DFT results

ordered AlSb₀.₇₅As₀.₂₅ (No. 215), Nb-on-Al substitution (Nb_{Al}), ordered phase of the alloy; DFT-HSE06; zero-phonon line (ZPL) for electron capture at q = +1: 1.25 eV; d_FC (electron capture, initial charge state +1): 0.10 eV; PL peak position for radiative electron capture by the +1 charge state: 1.15 eV; photoluminescence linewidth at 300 K for recombination of a conduction-band electron with the defect in charge state +1: 0.17 eV
As-terminated In₀.₅Ga₀.₅As(001) capped with Al₂O₃, As atom (bonded to 2 Ga at 2.52 Å and 2 In at 2.58 to 2.66 Å; 3.0 Å from the defect's centre; 6.8 Å into the In0.5Ga0.5As from the interface) at interstitial H (charge +1; 9.0 Å into the In0.5Ga0.5As from the interface) in a stack; HSE06 ΔSCF (remark: atoms' shifts narrowly missed their lab check; one small model of the interface; the alloy is an ordered stand-in); As 3d chemical shift relative to the same atom in the absence of the defect: 0.35 eV
a-InGaZnO₄ (cooling rate 270 K/ps), O atom (bonded to 1 In and 3 Zn; 3.21 Å from the defect) at an O vacancy with one H 4.0 Å away (charge -1; as H on metal; the missing O was bonded to 2 In and 1 Ga; the metals nearest to the vacant site are Zn at 1.7 Å, In at 2.0 Å, In at 2.5 Å, Zn at 3.0 Å and Ga at 3.5 Å); HSE06 on r²SCAN geometries (remark: such values missed their lab check; a learned potential made the glass; it may ionize in a larger cell; metals trap two of the electrons, and in HSE06 such forms are almost never as stable as charge +1; the sign means little, as η is near 1); electric quadrupole coupling constant C_Q of the O-17 nucleus: 2.28 MHz
MoS₂ multilayer (6 layers, AbA/BcB/AbA/BcB/CaC/AbA stacking, bottom to top), anion positions in capital letters, lowest atomic plane first; HSE06 on r²SCAN+rVV10 geometries (remark: not checked against measurements); calculated energy gap: 1.46 eV